DFT results

DFT-PBE predicts that Nb6GaSn in Pm-3 has a ρ$_{calc}$ of 8.533 g cm⁻³, a mean nearest-neighbor separation of 2.651 Å, a unit cell dimension a of 5.255 Å and an avg. NN distance at the Ga site (12 neighbors) of 2.922 Å.